r2SCAN run on defect chalcopyrite In2ZnSe4, (1 0 0)-oriented surface finished: specific surface energy = 0.48 J/m2
r2SCAN+rVV10 run on Ag3CsTe2 [C2/m, #12], (1 1 0)-oriented surface finished: specific surface energy = 0.41 J/m2
r2SCAN run on In3Pd12Ta [P4/mmm, #123], (0 0 1)-oriented surface finished: specific surface energy = 1.36 J/m2
r2SCAN+rVV10 run on PbSeO4 [P21/c, #14], (0 1 0)-oriented surface finished: specific surface energy = 0.42 J/m2
r2SCAN+U run on Mo2O5 [I-4, #82], (1 1 0)-oriented surface finished: specific surface energy = 0.65 J/m2
r2SCAN run on GaFe5 [Cmmm, #65], (0 0 1)-oriented surface finished: specific surface energy = 2.21 J/m2
r2SCAN run on Sn4Zr3Sb2 [C2, #5], (1 3 1)-oriented surface finished: specific surface energy = 0.99 J/m2
r2SCAN run on InCuPt2 [P4/mmm, #123], (2 2 1)-oriented surface finished: specific surface energy = 1.52 J/m2
r2SCAN+rVV10 run on Ba2Ge2Se5 [Pnma, #62], (0 1 1)-oriented surface finished: specific surface energy = 0.35 J/m2
r2SCAN+rVV10 run on full-Heusler TiRu2Ge, (3 3 1)-oriented surface finished: specific surface energy = 3.09 J/m2
r2SCAN+rVV10 run on HgLiI3 [Cmc21, #36], (0 2 1)-oriented surface finished: specific surface energy = 0.20 J/m2
r2SCAN run on Pa3Pd7P4 [C2/m], (20-1) surface finished: specific surface energy = 1.36 J/m2